With r2SCAN meta-GGA, we obtain for Fe2Ni in Cmcm a principal EFG component Vzz at the Ni site of -3.40 ×10²¹ V/m², a quadrupole asymmetry parameter for nickel of 0.21, a magnitude of CQ(Ni) of 13.3 MHz and a maximum nickel nuclear quadrupole resonance (NQR) frequency of 6.72 MHz.

Calculations on Lu2O3 in R-3c with r2SCAN meta-GGA yield a principal EFG component Vzz at the Lu site of 11.1 ×10²¹ V/m², a quadrupole asymmetry parameter for lutetium of 0.00, a magnitude of CQ(Lu) of 935 MHz, a maximum lutetium nuclear quadrupole resonance (NQR) frequency of 200 MHz, a principal EFG component Vzz at the O site of -0.81 ×10²¹ V/m² and a quadrupole asymmetry parameter for oxygen of 0.03.

With r2SCAN meta-GGA, we obtain for SrCu2AgSb2 in P-3m1 a principal EFG component Vzz at the Sr site of -0.14 ×10²¹ V/m², a quadrupole asymmetry parameter for strontium of 0.00, a magnitude of CQ(Sr) of 1.04 MHz, a maximum strontium nuclear quadrupole resonance (NQR) frequency of 0.173 MHz, a principal EFG component Vzz at the Cu site of 0.22 ×10²¹ V/m² and a quadrupole asymmetry parameter for copper of 0.00.

With r2SCAN meta-GGA, we obtain for Sr3Ir4Zn4 in I-43m a principal EFG component Vzz at the Sr site of -10.0 ×10²¹ V/m², a quadrupole asymmetry parameter for strontium of 0.00, a magnitude of CQ(Sr) of 73.8 MHz, a maximum strontium nuclear quadrupole resonance (NQR) frequency of 12.3 MHz, a principal EFG component Vzz at the Zn site of -9.33 ×10²¹ V/m² and a quadrupole asymmetry parameter for zinc of 0.00.

Calculations on FeP2O7 in P21/c with r²SCAN+U yield a principal EFG component Vzz at the Fe site of 1.05 ×10²¹ V/m² and a quadrupole asymmetry parameter for iron of 0.39.

Calculations on Sc2CoSi2 in Pbam with r2SCAN meta-GGA yield a principal EFG component Vzz at the Sc site of -0.79 ×10²¹ V/m², a quadrupole asymmetry parameter for scandium of 0.68, a magnitude of CQ(Sc) of 4.22 MHz, a maximum scandium nuclear quadrupole resonance (NQR) frequency of 0.859 MHz, a principal EFG component Vzz at the Co site of 2.94 ×10²¹ V/m² and a quadrupole asymmetry parameter for cobalt of 0.41.

With r2SCAN meta-GGA, we obtain for Zr2TlC in P63/mmc a principal EFG component Vzz at the C site of 0.17 ×10²¹ V/m² and a quadrupole asymmetry parameter for carbon of 0.00.

With r2SCAN meta-GGA, we obtain for SrLaAg2 in P4/mmm a principal EFG component Vzz at the Sr site of -2.00 ×10²¹ V/m², a quadrupole asymmetry parameter for strontium of 0.00, a magnitude of CQ(Sr) of 14.8 MHz, a maximum strontium nuclear quadrupole resonance (NQR) frequency of 2.46 MHz, a principal EFG component Vzz at the La site of -0.36 ×10²¹ V/m² and a quadrupole asymmetry parameter for lanthanum of 0.00.

Calculations on TlCoF3 in Pm-3m with r²SCAN+U yield a principal EFG component Vzz at the F site of 8.81 ×10²¹ V/m² and a quadrupole asymmetry parameter for fluorine of 0.16.

Calculations on Sr2Mn3Sb2O2 in I4/mmm with r2SCAN meta-GGA yield a principal EFG component Vzz at the Sr site of 1.64 ×10²¹ V/m², a quadrupole asymmetry parameter for strontium of 0.22, a magnitude of CQ(Sr) of 12.1 MHz, a maximum strontium nuclear quadrupole resonance (NQR) frequency of 2.01 MHz, a principal EFG component Vzz at the Sb site of 1.34 ×10²¹ V/m² and a quadrupole asymmetry parameter for antimony of 0.54.

Calculations on Rb2NiIO6 in C2/m with r2SCAN meta-GGA yield a principal EFG component Vzz at the Rb site of 3.50 ×10²¹ V/m², a quadrupole asymmetry parameter for rubidium of 0.25, a magnitude of CQ(Rb) of 11.3 MHz, a maximum rubidium nuclear quadrupole resonance (NQR) frequency of 5.70 MHz, a principal EFG component Vzz at the Ni site of -6.69 ×10²¹ V/m² and a quadrupole asymmetry parameter for nickel of 0.29.

With r2SCAN meta-GGA, we obtain for SrAl4Sb2O12 in I4/m a principal EFG component Vzz at the Sr site of 7.97 ×10²¹ V/m², a quadrupole asymmetry parameter for strontium of 0.00, a magnitude of CQ(Sr) of 58.8 MHz, a maximum strontium nuclear quadrupole resonance (NQR) frequency of 9.80 MHz, a principal EFG component Vzz at the Al site of 0.78 ×10²¹ V/m² and a quadrupole asymmetry parameter for aluminum of 0.22.

With r²SCAN+rVV10, we obtain for CsAgB2Cl8 in P-3 a principal EFG component Vzz at the B site of -0.066 ×10²¹ V/m², a quadrupole asymmetry parameter for boron of 0.00, a magnitude of CQ(B) of 0.064 MHz and a maximum boron nuclear quadrupole resonance (NQR) frequency of 0.032 MHz.

Calculations on TlAgSnS3 in Pnma with r2SCAN meta-GGA yield a principal EFG component Vzz at the Tl site of -15.1 ×10²¹ V/m², a quadrupole asymmetry parameter for thallium of 0.86, a principal EFG component Vzz at the Ag site of 18.6 ×10²¹ V/m², a quadrupole asymmetry parameter for silver of 0.44, a principal EFG component Vzz at the Sn site of -6.42 ×10²¹ V/m² and a quadrupole asymmetry parameter for tin of 0.40.

With r2SCAN meta-GGA, we obtain for YMnCo in Imma a principal EFG component Vzz at the Co site of -3.44 ×10²¹ V/m², a quadrupole asymmetry parameter for cobalt of 0.46, a magnitude of CQ(Co) of 35.0 MHz and a maximum cobalt nuclear quadrupole resonance (NQR) frequency of 7.33 MHz.

With r²SCAN+rVV10, we obtain for K2CeSb2S6 in C2/m a principal EFG component Vzz at the K site of -1.64 ×10²¹ V/m², a quadrupole asymmetry parameter for potassium of 0.28, a magnitude of CQ(K) of 2.39 MHz, a maximum potassium nuclear quadrupole resonance (NQR) frequency of 1.21 MHz, a principal EFG component Vzz at the Sb site of 2.40 ×10²¹ V/m² and a quadrupole asymmetry parameter for antimony of 0.70.